HSE06 run on PtNi2Ag3O6 [C2/m], (010) surface, 9.0 Å film finished: magnetic moment = 0.25 μ_B/atom